DFT results

When BaIrZn2Al in P4/mmm is calculated with r²SCAN, the Ba 5d partial density of states at the Fermi level per eV per Ba atom is 0.78, the Ir 5d partial density of states at the Fermi level per eV per Ir atom is 0.14, the Zn 3d partial density of states at the Fermi level per eV per Zn atom is 0.007 and the Al 3p partial density of states at the Fermi level per eV per Al atom is 0.18.

We ran r²SCAN on Cr2AlSi3 in P4mm and found that its Cr 3d partial density of states at the Fermi level per eV per Cr atom is 0.68, its Al 3p partial density of states at the Fermi level per eV per Al atom is 0.071 and its Si 3p partial density of states at the Fermi level per eV per Si atom is 0.053.

We ran r2SCAN+rVV10 on Ca12Bi4N3Se in Im-3m and found that its Ca 3d partial density of states at the Fermi level per eV per Ca atom is 0.19, its Bi 6s partial density of states at the Fermi level per eV per Bi atom is 0.026, its Bi 6p partial density of states at the Fermi level per eV per Bi atom is 0.025, its N 2p partial density of states at the Fermi level per eV per N atom is 0.006 and its Se 4p partial density of states at the Fermi level per eV per Se atom is 0.002.

We ran r²SCAN on La3Au7Ge4 in C2/m and found that its La 5d partial density of states at the Fermi level per eV per La atom is 0.56, its La 4f partial density of states at the Fermi level per eV per La atom is 0.081, its Au 5d partial density of states at the Fermi level per eV per Au atom is 0.086, its Ge 4s partial density of states at the Fermi level per eV per Ge atom is 0.031 and its Ge 4p partial density of states at the Fermi level per eV per Ge atom is 0.37.

When La2Mg4NiPd in Amm2 is calculated with r²SCAN, the La 5d partial density of states at the Fermi level per eV per La atom is 1.04, the La 4f partial density of states at the Fermi level per eV per La atom is 0.10, the Ni 3d partial density of states at the Fermi level per eV per Ni atom is 0.39 and the Pd 4d partial density of states at the Fermi level per eV per Pd atom is 0.10.

When YCoIn4 in Pmma is calculated with r²SCAN, the Y 4d partial density of states at the Fermi level per eV per Y atom is 0.32, the Co 3d partial density of states at the Fermi level per eV per Co atom is 0.42, the In 5s partial density of states at the Fermi level per eV per In atom is 0.025 and the In 5p partial density of states at the Fermi level per eV per In atom is 0.093.

We ran r²SCAN on La3Pd2Sn3 in Cmcm and found that its La 5d partial density of states at the Fermi level per eV per La atom is 0.46, its La 4f partial density of states at the Fermi level per eV per La atom is 0.063, its Pd 4d partial density of states at the Fermi level per eV per Pd atom is 0.17, its Sn 5s partial density of states at the Fermi level per eV per Sn atom is 0.016 and its Sn 5p partial density of states at the Fermi level per eV per Sn atom is 0.31.

We ran r²SCAN on NbCoPt2 in Pmmn and found that its Nb 4d partial density of states at the Fermi level per eV per Nb atom is 0.49, its Co 3d partial density of states at the Fermi level per eV per Co atom is 0.56 and its Pt 5d partial density of states at the Fermi level per eV per Pt atom is 0.20.

We ran r2SCAN+rVV10 on SrLaPd in Cmcm and found that its Sr 4d partial density of states at the Fermi level per eV per Sr atom is 0.74, its La 5d partial density of states at the Fermi level per eV per La atom is 1.23, its La 4f partial density of states at the Fermi level per eV per La atom is 0.11 and its Pd 4d partial density of states at the Fermi level per eV per Pd atom is 0.087.

We ran r²SCAN on SrAu5 in F-43m and found that its Sr 4d partial density of states at the Fermi level per eV per Sr atom is 0.23 and its Au 5d partial density of states at the Fermi level per eV per Au atom is 0.062.

When UPu5P6 in C2/m is calculated with r²SCAN, the U 6d partial density of states at the Fermi level per eV per U atom is 0.18, the U 5f partial density of states at the Fermi level per eV per U atom is 1.29, the Pu 6d partial density of states at the Fermi level per eV per Pu atom is 0.18, the Pu 5f partial density of states at the Fermi level per eV per Pu atom is 0.81 and the P 3p partial density of states at the Fermi level per eV per P atom is 0.050.

When La2Pt3ZnSi4 in P-4m2 is calculated with r²SCAN, the La 5d partial density of states at the Fermi level per eV per La atom is 0.51, the La 4f partial density of states at the Fermi level per eV per La atom is 0.088, the Pt 5d partial density of states at the Fermi level per eV per Pt atom is 0.18, the Zn 3d partial density of states at the Fermi level per eV per Zn atom is 0.014 and the Si 3p partial density of states at the Fermi level per eV per Si atom is 0.28.

When Nb4AlB in P4/mcc is calculated with r²SCAN, the Nb 4d partial density of states at the Fermi level per eV per Nb atom is 0.68, the Al 3p partial density of states at the Fermi level per eV per Al atom is 0.13 and the B 2p partial density of states at the Fermi level per eV per B atom is 0.14.

We ran r²SCAN on Cu2AgAu2Al2 in C2/m and found that its Cu 3d partial density of states at the Fermi level per eV per Cu atom is 0.071, its Ag 4d partial density of states at the Fermi level per eV per Ag atom is 0.047, its Au 5d partial density of states at the Fermi level per eV per Au atom is 0.066 and its Al 3p partial density of states at the Fermi level per eV per Al atom is 0.31.

We ran r²SCAN on Fe4Al3Si in P4/mmm and found that its Fe 3d partial density of states at the Fermi level per eV per Fe atom is 0.61, its Al 3p partial density of states at the Fermi level per eV per Al atom is 0.11 and its Si 3p partial density of states at the Fermi level per eV per Si atom is 0.064.

When Ir2FeAl in P4/mmm is calculated with r²SCAN, the Ir 5d partial density of states at the Fermi level per eV per Ir atom is 0.18, the Fe 3d partial density of states at the Fermi level per eV per Fe atom is 0.55 and the Al 3p partial density of states at the Fermi level per eV per Al atom is 0.064.

When Ca2Pd3AlSi4 in P-4m2 is calculated with r²SCAN, the Ca 3d partial density of states at the Fermi level per eV per Ca atom is 0.28, the Pd 4d partial density of states at the Fermi level per eV per Pd atom is 0.22, the Al 3p partial density of states at the Fermi level per eV per Al atom is 0.15 and the Si 3p partial density of states at the Fermi level per eV per Si atom is 0.43.

We ran r²SCAN on VRhPt in Cmcm and found that its V 3d partial density of states at the Fermi level per eV per V atom is 1.07, its Rh 4d partial density of states at the Fermi level per eV per Rh atom is 0.71 and its Pt 5d partial density of states at the Fermi level per eV per Pt atom is 0.29.

We ran r²SCAN on FeNi14Al in Amm2 and found that its Fe 3d partial density of states at the Fermi level per eV per Fe atom is 0.70, its Ni 3d partial density of states at the Fermi level per eV per Ni atom is 1.03 and its Al 3p partial density of states at the Fermi level per eV per Al atom is 0.23.

We ran r²SCAN on ScNiAl5 in P4/mmm and found that its Sc 3d partial density of states at the Fermi level per eV per Sc atom is 0.50, its Ni 3d partial density of states at the Fermi level per eV per Ni atom is 0.27 and its Al 3p partial density of states at the Fermi level per eV per Al atom is 0.19.

We ran r²SCAN on Y2Rh3Ir3B4 in P2/m and found that its Y 4d partial density of states at the Fermi level per eV per Y atom is 0.27, its Rh 4d partial density of states at the Fermi level per eV per Rh atom is 0.38, its Ir 5d partial density of states at the Fermi level per eV per Ir atom is 0.39 and its B 2p partial density of states at the Fermi level per eV per B atom is 0.17.

We ran r²SCAN on TaPd6Cu in P4/mmm and found that its Ta 5d partial density of states at the Fermi level per eV per Ta atom is 0.57, its Pd 4d partial density of states at the Fermi level per eV per Pd atom is 0.60 and its Cu 3d partial density of states at the Fermi level per eV per Cu atom is 0.35.

We ran r²SCAN on CaIrCuSi2 in I-4m2 and found that its Ca 3d partial density of states at the Fermi level per eV per Ca atom is 0.31, its Ir 5d partial density of states at the Fermi level per eV per Ir atom is 0.49, its Cu 3d partial density of states at the Fermi level per eV per Cu atom is 0.14 and its Si 3p partial density of states at the Fermi level per eV per Si atom is 0.33.

We ran r²SCAN on W7Mo5 in Cmmm and found that its W 5d partial density of states at the Fermi level per eV per W atom is 0.37 and its Mo 4d partial density of states at the Fermi level per eV per Mo atom is 0.43.

We ran r²SCAN on LaPt4Ga in Cmmm and found that its La 5d partial density of states at the Fermi level per eV per La atom is 0.24, its La 4f partial density of states at the Fermi level per eV per La atom is 0.032, its Pt 5d partial density of states at the Fermi level per eV per Pt atom is 0.20, its Ga 4s partial density of states at the Fermi level per eV per Ga atom is 0.038 and its Ga 4p partial density of states at the Fermi level per eV per Ga atom is 0.21.

We ran r²SCAN on Ti2TaNi2Al5 in P4/mbm and found that its Ti 3d partial density of states at the Fermi level per eV per Ti atom is 1.37, its Ta 5d partial density of states at the Fermi level per eV per Ta atom is 0.86, its Ni 3d partial density of states at the Fermi level per eV per Ni atom is 0.58 and its Al 3p partial density of states at the Fermi level per eV per Al atom is 0.24.

When CrMnFe in P-3m1 is calculated with r²SCAN, the Cr 3d partial density of states at the Fermi level per eV per Cr atom is 0.96, the Mn 3d partial density of states at the Fermi level per eV per Mn atom is 0.71 and the Fe 3d partial density of states at the Fermi level per eV per Fe atom is 0.65.

We ran r²SCAN on Ca2MgRh2 in P4/mbm and found that its Ca 3d partial density of states at the Fermi level per eV per Ca atom is 0.14 and its Rh 4d partial density of states at the Fermi level per eV per Rh atom is 0.30.

When Ca2NiCu3Ge4 in P-4m2 is calculated with r²SCAN, the Ca 3d partial density of states at the Fermi level per eV per Ca atom is 0.36, the Ni 3d partial density of states at the Fermi level per eV per Ni atom is 0.84, the Cu 3d partial density of states at the Fermi level per eV per Cu atom is 0.14, the Ge 4s partial density of states at the Fermi level per eV per Ge atom is 0.065 and the Ge 4p partial density of states at the Fermi level per eV per Ge atom is 0.48.

We ran r²SCAN on Hf2Co2Sn in Cmmm and found that its Hf 5d partial density of states at the Fermi level per eV per Hf atom is 0.55, its Co 3d partial density of states at the Fermi level per eV per Co atom is 0.51, its Sn 5s partial density of states at the Fermi level per eV per Sn atom is 0.053 and its Sn 5p partial density of states at the Fermi level per eV per Sn atom is 0.33.

We ran r²SCAN on Y2ScAgN in P4/mmm and found that its Y 4d partial density of states at the Fermi level per eV per Y atom is 0.64, its Sc 3d partial density of states at the Fermi level per eV per Sc atom is 0.50, its Ag 4d partial density of states at the Fermi level per eV per Ag atom is 0.078 and its N 2p partial density of states at the Fermi level per eV per N atom is 0.011.

We ran r2SCAN+rVV10 on Cs2Mo3As3 in P-6m2 and found that its Mo 4d partial density of states at the Fermi level per eV per Mo atom is 0.54, its As 4s partial density of states at the Fermi level per eV per As atom is 0.009 and its As 4p partial density of states at the Fermi level per eV per As atom is 0.31.